{"formula": "Rb₈K₄AsP₃", "sg": "Imm2, No. 44", "xc": "r²SCAN", "ΔE_mix vs. P63/mmc Rb₂KAs and P63/mmc Rb₂KP [meV/atom]": 0.635}
{"formula": "HfTaC2", "sg": "P4/nmm", "case": "(110) surface, 4.5 Å film", "xc": "PBEsol", "WF [eV]": 3.2}